First-principles data

## Y$_3$PBi$_2$ in P$\bar{3}$m1, neutral missing Y atom (next to 3 Bi and 3 P), 24-atom supercell, referenced to the pure elements
r2SCAN results
E$_f$: 4.88 eV

## GeSi$_5$ in P2/c
optB88-vdW results
remark: doubtful: it includes the strain energy of another functional's geometry
ΔH$_f$: 0.02 eV per atom

## AlSb in F-43m, W substituting for Al, 1 in 27
mTASK results
total magnetization of the cell: 3.002 μ_B
largest local spin magnetic moment μ$_{spin}$: 2.319 μ_B

## MgPt$_2$In in I4/mmm, (100)-oriented surface, film thickness 10.4 Å
r2SCAN results
surface energy: 1.27 J/m²

## Ga$_6$Al$_2$P$_7$Sb in P1, substitutional Mg on the Al site (next to 2 P and 2 Sb), 1/4 substitution
r2SCAN results
substitutional energy: 0.48 eV

## CoPd$_2$Pt in R3m
r2SCAN results
average DOS within approximately ±0.4 eV of the Fermi level: 0.975 states/eV per atom
spin polarization ratio near the Fermi energy: -44.82 %
largest local spin magnetic moment μ$_{spin}$: 2.174 μ_B

## La$_6$Al$_2$NO in Fm$\bar{3}$m
BEEF-vdW results
average DOS within approximately ±0.4 eV of the Fermi level: 0.644 states/eV per atom

## ZrRhAs in P31m, neutral As-on-Rh antisite, 27-atom cell, from the pure elements
PBEsol results
E$_f$: 2.22 eV

## La$_2$Zn$_6$Ge$_3$ in P$\bar{6}$2m, substitutional Ga on the Zn site (7-fold site), 1/18 substitution
r2SCAN+SOC results
average DOS within approximately ±0.4 eV of the Fermi level: 0.218 states/eV per atom

## Ba$_2$AlGa$_3$Se$_8$ in Pm
r2SCAN results
B$_0$: 30 GPa

## Ag$_4$Hg$_3$Sn$_2$Se$_9$ in P1, substitutional Ga on the Hg site (site 2 of 3), 1/6 substitution
PBEsol results
calculated energy separation between the highest filled and lowest empty states: 0.000 eV

## Mg$_3$Ru in I4/mmm, neutral missing Ru atom, 32 atoms/cell
PBEsol results
average DOS within approximately ±0.4 eV of the Fermi level: 0.534 states/eV per atom

## Ti$_2$ZnGe$_3$, thin (110)-oriented layer, thickness ≈ 8 Å, indices referred to the ordered cell, Zr substituted for the outermost Ti
HSE06 results
average DOS within approximately ±0.2 eV of the Fermi level: 0.320 states/eV per atom

## Y$_5$Zr$_3$N$_8$ in R$\bar{3}$m
r2SCAN results
unit cell dimension a: 6.718 Å
c-axis lattice parameter: 16.55 Å

## Cr2Se2ClI in Pmm2, Br substituting for I, 1 in 4
TASK results
total magnetization of the cell: 24 μ_B
largest local spin magnetic moment μ$_{spin}$: 3.458 μ_B

## Mg$_2$CdZnO$_4$ in Pm, neutral missing O atom (site 1 of 8), 64 atoms/cell
HSE06 results
calculated widest gap in the density of states around E$_F$: 2.329 eV
calculated energy separation between the highest filled and lowest empty states: 2.329 eV

## δ′-NbN in P63/mmc, Ga substituting for Nb, 1 in 24
r2SCAN+rVV10 results
substitutional energy: 4.08 eV

## hexagonal WSi$_2$ in P6$_2$22, substitutional As on the Si site, 1/18 substitution
HSE06 results
calculated energy separation between the highest filled and lowest empty states: 0.000 eV
calculated widest gap in the density of states around E$_F$: 0.218 eV
observed: WSi2 (hexagonal, P6222): band gap 0.4 eV (film, thermal gap from intrinsic region above 800 K, metastable phase, sheet resistivity vs temperature)

## La$_4$Pt$_3$Ag in Pmm2, substitutional Au on the Ag site, 1/4 substitution
r2SCAN results
average DOS within approximately ±0.4 eV of the Fermi level: 0.765 states/eV per atom

## MgCdO2 in Pmmn
PBEsol results
θ$_D$ from elastic constants: 500.2 K

## WTi3Mo2C6 in C2/m, neutral C vacancy (next to 1 Mo, 3 Ti and 2 W), 36-atom cell
r2SCAN results
average DOS within approximately ±0.4 eV of the Fermi level: 0.352 states/eV per atom

## Ti2WSi2, (101) film, about 11 Å thick (on the ordered crystal's own axes), with Hf for the outermost Ti
SOGGA results
average DOS within approximately ±0.2 eV of the Fermi level: 0.515 states/eV per atom

## Ba$_2$GaSnAs in P2$_1$/m, (100)-oriented surface, film thickness 7.5 Å
HSE06 results
IP: 3.09 eV

## NbPdCu4 in F-43m, neutral B interstitial, 24-atom cell, from the pure elements
r2SCAN results
E$_f$: 1.48 eV